At the PET-OMAD-S (machine-learned potential) level, magnesium replacing calcium in C15 CaRh2 (1 out of 8) shows a substitutional energy of 0.6 eV.

At the PBEsol level, Sr3Pd2Sn3(010) surface [C2/m] (film 9.3 angstroms in thickness) shows a workfunction of 2.9 eV.

At the LDA level, a neutral Se vacancy (site 6 of 7) in Ga7AlTeSe7 [P3m1] (48-atom cell, from the pure elements) (remark: doubtful: it includes the strain energy of another functional's geometry) shows a defect formation enthalpy ΔH_f of 3.0 eV.

According to PBEsol, phosphorus replacing boron in SrPt2B [P3212] (1 out of 9) has a substitutional energy of -1.5 eV.

At the r2SCAN level, Cu3Ge [I4/mmm] shows a cell parameter a of 3.683 Å, a lattice parameter c of 7.295 Å, a ρ_calc of 8.838 g/cc, an average nearest-neighbor distance of 2.592 Å and a minimum interatomic distance of 2.592 Å.

According to HSE06, a neutral zirconium monovacancy in Zr2InGa2 [P4/mbm] (cell size N_atoms = 30) has a N(E) within ~0.4 eV of E_F of 0.342 states/eV per atom.

At the HSE12s level, ThCu2P2(11-20) surface [P-3m1] (film 5.9 angstroms in thickness) shows a CBM depth below vacuum of 3.6 eV.

At the PBEsol level, zinc replacing silver in La5AgSn2 [I4/mmm] (1 out of 4) shows a substitutional energy of -0.1 eV.